DFT results

## polar orthorhombic (Pca21) ZrO2 with Ca on 6.25% of the cation sites and compensating vacancies on 3.12% of the O sites, single-domain (001) epitaxial film at +2% in-plane biaxial strain, single Zr30Ca2O62 SQS, 1 ∥ long axis, 3 ∥ polarization defined relative to the fluorite phase
r²SCAN+rVV10 results
remark: not checked against measurements; the polar phase is strongly distorted
piezoelectric constant e31: 1.94 C/m²
piezoelectric constant e32: -3.92 C/m²
piezoelectric constant e15: -0.07 C/m²
piezoelectric constant e24: 1.95 C/m²

## polar orthorhombic (Pca21) ZrO2 with Sc on 12.5% of the cation sites and compensating vacancies on 3.12% of the O sites, single-domain (001) epitaxial film at 0% in-plane biaxial strain, single Zr28Sc4O62 SQS, 1 ∥ long axis, 3 ∥ polarization defined relative to the fluorite phase
r2SCAN meta-GGA results
remark: not checked against measurements
piezoelectric constant e31: -0.08 C/m²
piezoelectric constant e32: -1.54 C/m²
piezoelectric constant e15: -0.01 C/m²
piezoelectric constant e24: 0.76 C/m²